DFT results

Crystal; Space group; Theory; ΔEf [eV per atom]
Sn2CuTe2F2; #115; HSE06; -0.93